Calculated properties

Q: What does r2SCAN meta-GGA give for InPd3Mg2 (P-3m1, trigonal)?
A: The mean atoms-in-molecules (AIM) charge on Mg is 1.60 e, the mean atoms-in-molecules (AIM) charge on Pd is -1.21 e and the mean atoms-in-molecules (AIM) charge on In is 0.43 e.

Q: What does r2SCAN+rVV10 give for C7H19Cl2N3OPtS (Cc, monoclinic)?
A: The mean atoms-in-molecules (AIM) charge on Cl is -0.58 e.

Q: What does r2SCAN+rVV10 give for ScLa3Ba3Te8 (R-3m, rhombohedral)?
A: The mean atoms-in-molecules (AIM) charge on Ba is 1.34 e, the mean atoms-in-molecules (AIM) charge on La is 1.66 e, the mean atoms-in-molecules (AIM) charge on Sc is 1.70 e and the mean atoms-in-molecules (AIM) charge on Te is -1.34 e.

Q: What does r2SCAN meta-GGA give for Lu2SrF8 (C2/m, monoclinic)?
A: The mean atoms-in-molecules (AIM) charge on Sr is 1.76 e, the mean atoms-in-molecules (AIM) charge on Lu is 2.37 e and the mean atoms-in-molecules (AIM) charge on F is -0.81 e.

Task: estimate the r2SCAN meta-GGA result for Zn5Lu2Ba3O11 (F-43m, cubic).
Answer: mean atoms-in-molecules (AIM) charge on Ba 1.55 e, mean atoms-in-molecules (AIM) charge on Lu 2.16 e, mean atoms-in-molecules (AIM) charge on Zn 1.24 e and mean atoms-in-molecules (AIM) charge on O -1.38 e

Task: estimate the r2SCAN meta-GGA result for Ta3SiN4 (Pm-3m).
Answer: mean atoms-in-molecules (AIM) charge on Ta 2.03 e, mean atoms-in-molecules (AIM) charge on Si 1.47 e and mean atoms-in-molecules (AIM) charge on N -1.89 e

Q: What does r2SCAN+rVV10 give for Rb6SeI2Cl2 (C2/m, monoclinic)?
A: The mean atoms-in-molecules (AIM) charge on Rb is 0.82 e, the mean atoms-in-molecules (AIM) charge on Se is -1.51 e, the mean atoms-in-molecules (AIM) charge on I is -0.84 e and the mean atoms-in-molecules (AIM) charge on Cl is -0.87 e.

Q: What does r2SCAN meta-GGA give for Ga4PdNiSr2 (Amm2, orthorhombic)?
A: The mean atoms-in-molecules (AIM) charge on Sr is 1.35 e, the mean atoms-in-molecules (AIM) charge on Ni is -0.72 e, the mean atoms-in-molecules (AIM) charge on Pd is -1.06 e and the mean atoms-in-molecules (AIM) charge on Ga is -0.23 e.